formula; symmetry; measured; method; result
zircon-type lutetium phosphate; -; density 6.53 g/cm³; GGA-PBE; "crystal density 6.31 g/cc; decomposition energy (negative if stable) -138 meV per atom; cohesive energy 6.32 eV atom⁻¹"
α-PbO2-type tin dioxide; Pbcn, no. 60; "SnO2 (P42/mnm): cohesive energy 4.76 eV per atom (heats of formation); SnO2 (tetragonal, P42/mnm): density 7 g/cm³"; r2SCAN+rVV10; "crystal density 7.08 g/cc; decomposition energy (negative if stable) 14 meV per atom; cohesive energy 4.99 eV atom⁻¹"
Li₂MoBr₆; R-3, no. 148; -; r2SCAN+U+rVV10; "crystal density 4.27 g/cc; decomposition energy (negative if stable) 18 meV per atom"
CsPbO(CO3); P1; -; r²SCAN; "crystal density 5.55 g/cc; cohesive energy 4.71 eV atom⁻¹"
Ti₃Sn; Fm-3m, no. 225; Ti3Sn (P63/mmc): density 6 g/cm³; r²SCAN; "crystal density 6.07 g/cc; cohesive energy 4.58 eV atom⁻¹; N(EF) 0.426 per eV per atom"
TcAl2; Cmcm; -; r²SCAN; "crystal density 5.88 g/cc; decomposition energy (negative if stable) -21 meV per atom; cohesive energy 5.00 eV atom⁻¹; N(EF) 0.12 per eV per atom"
K₂NiPdF₆; Fm-3m, no. 225; -; r²SCAN; "crystal density 4.22 g/cc; decomposition energy (negative if stable) -8 meV per atom; cohesive energy 3.95 eV atom⁻¹"
α-sodium antimony disulfide; -; NaSbS2 (β, NaCl type, high-temperature modification, Fm-3m): density 3.6 g/cm³ (X-ray density); rev-vdW-DF2; "crystal density 3.65 g/cc; decomposition energy (negative if stable) -59 meV per atom"
Rb2PbZnBr6; C2/m; -; r2SCAN+rVV10; "crystal density 4.83 g/cc; decomposition energy (negative if stable) 63 meV per atom; cohesive energy 2.91 eV atom⁻¹"
K₃U₄O₁₂; P4mm, no. 99; -; r²SCAN; "crystal density 6.73 g/cc; decomposition energy (negative if stable) 27 meV per atom; cohesive energy 6.28 eV atom⁻¹"
BaFe(SO₄)₂; P-1, no. 2; -; r2SCAN+U; crystal density 3.90 g/cc
Zr₂OsCu₂Al; P-3m1, no. 164; -; r²SCAN; "crystal density 9.12 g/cc; decomposition energy (negative if stable) 99 meV per atom; cohesive energy 5.52 eV atom⁻¹; N(EF) 0.73 per eV per atom"